DFT results

With vdW-DF-C09, we obtain for Co2YSi2 (space group I4/mmm) (at a pressure of 20 GPa) a density of states within about 0.2 eV of the Fermi level of 0.504 states/eV per atom.
Calculations on HgCd5S3TeSe2 (space group Cm) (biaxially strained by -0.8% in the (001) plane) with GW (G0W0@r2SCAN) yield a theoretical band gap of 1.09 eV.
Calculations on AuInS2 (space group P42/m) (-0.5% biaxial strain in the (001) plane) with hybrid DFT (HSE06) yield a lattice constant a of 6.350 Å, a lattice constant c of 6.781 Å, a density of 4.565 g/cm³, a mean distance to the nearest neighbour of 2.351 Å, a shortest distance from S to its first shell of neighbours of 2.300 Å and a longest distance from S to its first shell of neighbours of 2.505 Å.
Calculations on In3AuCo2Ni4 (space group Pm) (biaxially strained by -0.75% in the (001) plane) with DFT (PBEsol) yield a density of states within about 0.2 eV of the Fermi level of 1.062 states/eV per atom, a spin polarisation near the Fermi level of -54.71 %, a largest spin moment on one atom of 1.833 μB, an energy relative to the unstrained cell of 0.647 meV/atom and a mean in-plane stress, positive in tension of -0.969 GPa.
Calculations on ZnAl2Te4 (zinc aluminum telluride) (space group P-42m) with PET-OMAD-S (machine-learned potential) yield an elastic constant C44 of 26.53 GPa, a Poisson's ratio (Hill average) of 0.260, a longitudinal speed of sound in a polycrystal of 3.550 km/s, a transverse speed of sound in a polycrystal of 2.021 km/s and an elastic Debye temperature of 215.8 K.
Calculations on IrTl4S4 (space group C2/m) with DFT (PBEsol) yield a density of states within about 0.2 eV of the Fermi level of 0.463 states/eV per atom, a shear modulus (Hill average) of 9.91 GPa, a Young's modulus (Hill average) of 27.89 GPa, a Poisson's ratio (Hill average) of 0.408, a longitudinal speed of sound in a polycrystal of 2.599 km/s and a transverse speed of sound in a polycrystal of 1.024 km/s.
With EAM (force field), we obtain for Cu3Ti2 (space group Cmcm) (remark: doubtful: it relaxed to a cell whose proportions differ from the given one's by over 8%) a lowest optical phonon at the zone centre (negative if imaginary) of 13.96 cm⁻¹.
Calculations on GaNi2PtSc4 (space group R-3m) with HSE12s yield a theoretical band gap of 0.00 eV.